DFT results

We ran HSE06 + SOC on CB electrons in BaYAuSe₃ (space group Cmcm) and found that its Seebeck coefficient at 300 K and a carrier concentration of 1e+18 cm⁻³ is -487 uV/K, its Seebeck coefficient at 300 K and a carrier concentration of 1e+19 cm⁻³ is -292 uV/K, its Seebeck coefficient at 300 K and a carrier concentration of 1e+20 cm⁻³ is -124 uV/K and its Seebeck coefficient at 300 K and a carrier concentration of 1e+21 cm⁻³ is -33 uV/K.

When electrons in CuTaO3 (space group Pnma) is calculated with HSE06 + SOC, the Seebeck coefficient at 300 K and a carrier concentration of 1e+18 cm⁻³ is -558 uV/K, the Seebeck coefficient at 300 K and a carrier concentration of 1e+19 cm⁻³ is -369 uV/K, the Seebeck coefficient at 300 K and a carrier concentration of 1e+20 cm⁻³ is -219 uV/K and the Seebeck coefficient at 300 K and a carrier concentration of 1e+21 cm⁻³ is -85 uV/K.

When CB electrons in BN (space group Fmm2) is calculated with r2SCAN + SOC, the Seebeck coefficient at 300 K and a carrier concentration of 1e+18 cm⁻³ is -449 uV/K, the Seebeck coefficient at 300 K and a carrier concentration of 1e+19 cm⁻³ is -255 uV/K, the Seebeck coefficient at 300 K and a carrier concentration of 1e+20 cm⁻³ is -94 uV/K and the Seebeck coefficient at 300 K and a carrier concentration of 1e+21 cm⁻³ is -24 uV/K.

When electrons in HgCd7Te8 (space group F-43m) is calculated with HSE06 + SOC, the Seebeck coefficient at 300 K and a carrier concentration of 1e+18 cm⁻³ is -188 uV/K and the Seebeck coefficient at 300 K and a carrier concentration of 1e+19 cm⁻³ is -60 uV/K.

When hole transport in delafossite LuAgO₂ (space group R3̄m) is calculated with HSE06 + SOC, the Seebeck coefficient at 300 K and a carrier concentration of 1e+18 cm⁻³ is 695 uV/K, the Seebeck coefficient at 300 K and a carrier concentration of 1e+19 cm⁻³ is 497 uV/K, the Seebeck coefficient at 300 K and a carrier concentration of 1e+20 cm⁻³ is 302 uV/K and the Seebeck coefficient at 300 K and a carrier concentration of 1e+21 cm⁻³ is 132 uV/K.

We ran HSE06 + SOC on hole transport in Ba₂SrTi₃O₉ (space group Cmm2) and found that its Seebeck coefficient at 300 K and a carrier concentration of 1e+18 cm⁻³ is 631 uV/K, its Seebeck coefficient at 300 K and a carrier concentration of 1e+19 cm⁻³ is 433 uV/K, its Seebeck coefficient at 300 K and a carrier concentration of 1e+20 cm⁻³ is 241 uV/K and its Seebeck coefficient at 300 K and a carrier concentration of 1e+21 cm⁻³ is 73 uV/K.

We ran r2SCAN + SOC on hole transport in MgCdSi₂P₄ (space group I4̄) and found that its Seebeck coefficient at 300 K and a carrier concentration of 1e+18 cm⁻³ is 534 uV/K, its Seebeck coefficient at 300 K and a carrier concentration of 1e+19 cm⁻³ is 354 uV/K, its Seebeck coefficient at 300 K and a carrier concentration of 1e+20 cm⁻³ is 231 uV/K and its Seebeck coefficient at 300 K and a carrier concentration of 1e+21 cm⁻³ is 115 uV/K.

When hole transport in Cu₂CdSnTe₃Se (space group Cm) is calculated with r2SCAN + SOC (remark: The undoped crystal's own electrons and holes change the coefficient by 10 μV/K or more up to 10¹⁹ per cm³ at 300 K, up to 10²⁰ at 600 K and up to 10²⁰ at 900 K, and the second set's often at heavier doping and lower temperature too. Those values, of which some even have their sign reversed, hang on the gap, and on giving electrons and holes the same relaxation time. r2SCAN usually makes a gap too narrow. HSE06 gives these bands a gap of 0.51 eV), the Seebeck coefficient at 300 K and a carrier concentration of 1e+18 cm⁻³ is -29 uV/K, the Seebeck coefficient at 300 K and a carrier concentration of 1e+19 cm⁻³ is 151 uV/K, the Seebeck coefficient at 300 K and a carrier concentration of 1e+20 cm⁻³ is 105 uV/K and the Seebeck coefficient at 300 K and a carrier concentration of 1e+21 cm⁻³ is 40 uV/K.

When CB electrons in Ba₃WO₆ (space group C2/m) is calculated with r2SCAN + SOC, the Seebeck coefficient at 300 K and a carrier concentration of 1e+18 cm⁻³ is -480 uV/K, the Seebeck coefficient at 300 K and a carrier concentration of 1e+19 cm⁻³ is -286 uV/K, the Seebeck coefficient at 300 K and a carrier concentration of 1e+20 cm⁻³ is -123 uV/K and the Seebeck coefficient at 300 K and a carrier concentration of 1e+21 cm⁻³ is -60 uV/K.

We ran HSE06 + SOC on CB electrons in CaSeO₄ (space group Cmce) and found that its Seebeck coefficient at 300 K and a carrier concentration of 1e+18 cm⁻³ is -414 uV/K, its Seebeck coefficient at 300 K and a carrier concentration of 1e+19 cm⁻³ is -222 uV/K and its Seebeck coefficient at 300 K and a carrier concentration of 1e+20 cm⁻³ is -74 uV/K.

When hole transport in ordered Ba₀.₈Ca₀.₂F₂ (space group I4/m) is calculated with r2SCAN + SOC (remark: The holes are so heavy that they may hop rather than move in bands, which the calculation assumes), the Seebeck coefficient at 300 K and a carrier concentration of 1e+18 cm⁻³ is 817 uV/K, the Seebeck coefficient at 300 K and a carrier concentration of 1e+19 cm⁻³ is 618 uV/K, the Seebeck coefficient at 300 K and a carrier concentration of 1e+20 cm⁻³ is 420 uV/K and the Seebeck coefficient at 300 K and a carrier concentration of 1e+21 cm⁻³ is 221 uV/K.

We ran r2SCAN + SOC on hole transport in ordered Mg₀.₅Cd₀.₅Te (space group I4̄2d) and found that its Seebeck coefficient at 300 K and a carrier concentration of 1e+18 cm⁻³ is 513 uV/K, its Seebeck coefficient at 300 K and a carrier concentration of 1e+19 cm⁻³ is 317 uV/K, its Seebeck coefficient at 300 K and a carrier concentration of 1e+20 cm⁻³ is 139 uV/K and its Seebeck coefficient at 300 K and a carrier concentration of 1e+21 cm⁻³ is 42 uV/K.